Computed values

| compound | symmetry | system | method | remark | result |
|---|---|---|---|---|---|
| O grain-boundary diffusion in fcc Au along the Σ5 (210)[001] symmetric tilt boundary | - | - | r²SCAN | this method missed its lab check | interstitial O migration energy along [001] 0.28 eV; interstitial O migration energy along [1-20] 0.39 eV |
| a 3-atom Zn cluster on Mo(110) | - | lowest heaped or upright form | r2SCAN+rVV10 | - | shortest Zn-Zn bond length in the cluster 2.50 angstrom; d<sub>min</sub> to surface Mo 2.58 angstrom; overall charge state of the cluster from Bader charge analysis -0.23 e; sum of the Hirshfeld spin moments of the cluster atoms 0.0 μB; metal–support adhesion energy of the whole cluster, with the free cluster held in its adsorbed shape (positive if bound) 4.47 eV |
| PtAl | #198 | pair made of N in an interstitial position and an Al vacancy defect | r2SCAN + defect scattering theory | not checked against measurements; only the initial slope, as a whole at.% may add far less; spin-orbit coupling would change it; only metastable, as the same atoms are lower as a pair; another form has nearly the same energy | dρ_0/dc (c → 0) 126 μΩ cm per at.% |
| Ge dangling bond (backed by two Ge and one Si) with added OH near the interface of SiO2 on relaxed Si0.25Ge0.75(001) | - | 0.5 Å into the Si0.25Ge0.75 from interface 2 | HSE | one site in one model; the site was built around H, so may be tight; a lower structure may be missing; not checked against measurements | dissociation energy into the defect plus a free OH radical (positive if bound), charge 0 conserved 3.69 eV; E<sub>b</sub> (positive = bound) vs. free OH radical, E<sub>F</sub> = E<sub>VBM</sub> of Si<sub>0.25</sub>Ge<sub>0.75</sub> 3.69 eV; binding energy relative to an isolated OH radical (positive if bound), E<sub>F</sub> at the middle of the Si<sub>0.25</sub>Ge<sub>0.75</sub> gap 3.61 eV; binding energy (positive if bound) relative to a free OH radical, Fermi level at the CBM of Si<sub>0.25</sub>Ge<sub>0.75</sub> 3.20 eV |